DFT results

transition-state theory on HSE06//r2SCAN+rVV10 with r2SCAN+rVV10's prefactor predicts that an isolated Ga adatom on H-terminated 4H-SiC(0001) (one H per topmost Si) (remark: the same calculation in r2SCAN+rVV10 missed its lab check on barriers; only a scale, as the barrier is under 3 kT) has a per-path rate constant for hopping in the lowest-barrier direction at 25 °C of 6.8e+11 s⁻¹, a per-path rate constant for hopping in the lowest-barrier direction at 100 °C of 7.5e+11 s⁻¹, a per-path rate constant for hopping in the lowest-barrier direction at 250 °C of 8.5e+11 s⁻¹ and a per-path rate constant for hopping in the lowest-barrier direction at 400 °C of 9e+11 s⁻¹. HSE06 on r2SCAN geometries predicts that an O atom (bonded to 3 Zn; to 1 In and 3 Zn without the defect; 2.92 Å from the defect) at an O vacancy with one H 3.5 Å away (charge -1; as H on metal; the missing O was bonded to 1 In and 3 Zn; the metals nearest to the vacant site are In at 1.6 Å, In at 1.8 Å, Zn at 2.0 Å, Zn at 3.6 Å and In at 3.9 Å) in melt-quenched amorphous InGaZnO₄ (quench rate 270 K/ps) (remark: such values missed their lab check; a learned potential made the glass; metals trap two of the electrons, and in HSE06 such forms are almost never as stable as charge +1; includes a lasting rearrangement of the glass) has a ¹⁷O quadrupolar coupling constant C_Q of 4.94 MHz. PBEsol on HSE06 geometries predicts that the Si-Si pair (SiGa–SiGa) in zincblende GaP (space group F-43m, cubic) (charge +1, spin 1/2, about C2v symmetry, nucleus: P with 1 Si at 2.27 Å and 3 Ga at 2.37 to 2.39 Å, 2.27 Å from the atom with the most spin, mean of 2 alike) (remark: the isotropic part lacks core polarization; in a test radical the isotropic part was over 25% off the all-electron value) has a ³¹P isotropic hyperfine interaction a_iso of 221 MHz and a ³¹P anisotropic hyperfine coupling constant b (A∥ = a + 2b) of 11.2 MHz. HSE06 hybrid DFT predicts that a Si atom (bonded to 4 N at 1.77 to 1.91 Å; 3.5 Å from the defect's centre; 1.4 Å into the amorphous Si3N4 from the interface at the N face (000-1) of GaN) at interstitial H (charge +1; 0.2 Å into the amorphous Si3N4 from the interface at the N face (000-1) of GaN) in a stack of Si₃N₄ on polar-face GaN (remark: one small model of the interface) has an IAO partial charge on Si in the ground state of 1.44 e. r2SCAN meta-GGA gives AlSb (space group F-43m, cubic) (tensile axis ∥ [100], all other σ_ij = 0) a volume change at 30% tensile strain of 15.8 %, a volume change at 32.5% tensile strain of 15.8 %, a volume change at 33.8% tensile strain of 16.2 % and a volume change at 35% tensile strain of 14.7 %. RPBE on r2SCAN geometries gives substitutional Ta on the Ru site in amorphous Ru₅₀Ti₅₀ (averaged over the different sites) (remark: not checked against measurements; a learned potential made the glass; sites were chosen for an easy hop of the host's atom) a binding energy of the solute–V_Ru pair at neighbouring sites (positive = bound) of -0.24 eV. DD-PBE0 on HSE06 geometries gives the Hf-O pair (HfAl–ON) in 2H-AlN (spin-1/2 center with charge +1 and roughly C1 symmetry) a total spin population on the Al atoms of 0.32 electrons, a total spin population on the Hf atoms of 0.34 electrons, a total spin population on the N atoms of 0.24 electrons and a total spin population on the O atoms of 0.09 electrons. r2SCAN+rVV10//rev-vdW-DF2 gives the reaction Ir(MeCp)(cod)* → Ir(cyclo[CCH2CH2CHCHCH2CH2CH])(MeCp)* + H* on Ir(111) precovered with 3.7 N per nm² (1.61 nm² cell, cod: 1,5-cyclooctadiene) (remark: the same calculation in rev-vdW-DF2 missed its lab check on clean surfaces' barriers; any barrier to entering the layer is left out) a transition-state energy relative to the gas-phase reactant of -1.03 eV.